[r²SCAN+rVV10] unsupported (011) nanosheet comprising 6 cationic layers of orthorhombic Pca21-HfO2, c-axis polarization, per 37 Å² cell: 1 extra OH⁻ on the positive side, 1 extra H⁺ on the negative side (remark: not checked against measurements; sensitive to the arrangement of H; the k-mesh can miss a band edge): electron affinity (from the bulk band edge, polarization's positive face) = 2.44 eV, electron affinity (from the bulk band edge, polarization's negative face) = 1.26 eV